Calculated properties

When Y$_{12}$RuGe$_{8}$Si$_{3}$ [Amm2] is calculated with r2SCAN, the net magnetization is 0.0 Bohr magnetons per atom.